| formula | space group | system | functional | remark | result |
|---|---|---|---|---|---|
| HfTi2CrN4 | #10 | +1.6% biaxial strain in the (001) plane | DFT-LDA | - | longest Cr–X distance (X = first-shell neighbor) 2.117 angstrom; out-of-plane strain ε_⊥ for the (001) orientation -1.278 % |
| CrMnV2O8 | C2/m | +0.5% biaxial strain in the (001) plane | DFT-LDA | - | longest Cr–X distance (X = first-shell neighbor) 1.948 angstrom; out-of-plane strain ε_⊥ for the (001) orientation -0.541 % |
| ReCrO4 | Immm | +1.5% uniaxial strain along [001] | GGA-PBE | - | longest Cr–X distance (X = first-shell neighbor) 2.143 angstrom; mean transverse strain ε_trans -0.222 % |
| CrZrHfN3 | #44 | at 6 GPa | GGA-PBEsol | doubtful | longest Cr–X distance (X = first-shell neighbor) 1.761 angstrom; relative volume change -2.113 % |
| CrLaKO3 | #5 | +2.4% biaxial strain in the (001) plane | GGA-PBEsol | - | longest Cr–X distance (X = first-shell neighbor) 2.013 angstrom; out-of-plane strain ε_⊥ for the (001) orientation -0.972 % |
| Cr3Fe3Ge2 | Amm2 | - | GGA-PBEsol | - | longest Cr–X distance (X = first-shell neighbor) 2.671 angstrom |
| ordered Zr0.5Ti0.5CrFe | #38 | - | GGA-PBE | - | longest Cr–X distance (X = first-shell neighbor) 2.502 angstrom |
| CrZr2Hf | #47 | - | GGA-PBEsol | - | longest Cr–X distance (X = first-shell neighbor) 3.414 angstrom |
| Cr3B4 | #71 | -1% biaxial strain in the (001) plane | GGA-PBE | - | longest Cr–X distance (X = first-shell neighbor) 2.333 angstrom; out-of-plane strain ε_⊥ for the (001) orientation 0.546 % |
| Cr2PI | #31 | +2% uniaxial strain along [001] | GGA-PBE | - | longest Cr–X distance (X = first-shell neighbor) 2.472 angstrom; mean transverse strain ε_trans -0.599 % |
| CrI2 | P21 | -2% uniaxial strain along [100] | PBE+D3(BJ) | - | longest Cr–X distance (X = first-shell neighbor) 2.729 angstrom; mean transverse strain ε_trans 0.550 % |
| ZrTiCrN3 | #44 | +1% biaxial strain in the (001) plane | GGA-PBE | - | longest Cr–X distance (X = first-shell neighbor) 2.221 angstrom; out-of-plane strain ε_⊥ for the (001) orientation -0.712 % |
| Cr3WO12 | #6 | +2.4% biaxial strain in the (001) plane | rev-vdW-DF2 | - | longest Cr–X distance (X = first-shell neighbor) 1.591 angstrom; out-of-plane strain ε_⊥ for the (001) orientation -3.164 % |
| CrMoW2N4 | #8 | +1.5% biaxial strain in the (100) plane | GGA-PBE | doubtful | longest Cr–X distance (X = first-shell neighbor) 2.223 angstrom; out-of-plane strain ε_⊥ for the (100) orientation -0.855 % |